| compound | symmetry | case | theory | result |
|---|---|---|---|---|
| AlGa2N2Sb | P3m1, No. 156 | - | r2SCAN | density of electronic states g(E) within roughly 0.2 eV on either side of the Fermi level 0.173 states/eV per atom |
| Pt2Hf2Se5Te3 | Pm, No. 6 | - | rev-vdW-DF2 | volume per atom 25 Å3/atom |
| SnVSe3Te | Pm, No. 6 | - | PBEsol+DMFT | largest lasting magnetic moment of any d shell in the paramagnetic regime 1.246 Bohr magnetons; highest instantaneous on-site magnetic moment of the d electrons 2.130 Bohr magnetons; quasi-particle mass in units of the bare band mass 2.039 |
| Co6BSnPb | P42/mmc, No. 131 | - | PBEsol | ΔHf 0.0 eV per atom |
| Mg8Pt4Pd2ZnAu | P2/m | - | PET-MAD-S 1.6 (machine-learned potential) | ΔHf -0.7 eV per atom |
| Ni2Co2RuSi10 | R3m, No. 160 | -3.6% biaxial strain parallel to (0001) | r2SCAN | volume per atom 13 Å3/atom |
| MnSb4Se7 | C2/m, No. 12 | moments aligned ↑↑↓ | HSE06 | total magnetic moment per atom 0.1 μ_B/atom |
| AlPd2Eu2 | Fdd2, No. 43 | - | PET-OMat-S (machine-learned potential) | volume per atom 23 Å3/atom |